Calculated properties

compound & space group & system & method & electronic density of states near the Fermi level (within about 0.4 eV) [states/eV per atom] \\
\hline
orthorhombic Ti$_{10}$Ge$_5$Si & Amm2 & biaxial ε$_∥$ = +1%, (100) plane & DFT (PBE) & 0.709 \\